First-principles data

1. ordered K$_{0.5}$Na$_{0.5}$Po in No. 194: r²SCAN+rVV10 incompressibility 16 GPa
2. Gd2 Pd3 Rh1 Sn2 in No. 224: GGA-PBE incompressibility 109 GPa
3. As2 Au3 K1 Tl2 in No. 166: r²SCAN+rVV10 incompressibility 36 GPa
4. WIrPt2 in Pmmn: r²SCAN incompressibility 323 GPa
5. O8 Rb1 Rh1 S2 in No. 12: r²SCAN+rVV10 incompressibility 44 GPa
6. ThVS3 in Pnma: r²SCAN incompressibility 90 GPa
7. Ce1 Ir3 in No. 166: GGA-PBE incompressibility 210 GPa
8. ullmannite (NiSbS): r²SCAN incompressibility 102 GPa
9. Br4 Hg1 Tl2 in No. 4: r²SCAN+rVV10 incompressibility 15 GPa
10. In1 Pd1 Sc1 in No. 189: r²SCAN incompressibility 105 GPa
11. Tl2Ba2Se3 in R-3m: r²SCAN+rVV10 incompressibility 27 GPa
12. Au2 Gd2 Sn1 in No. 127: r²SCAN incompressibility 87 GPa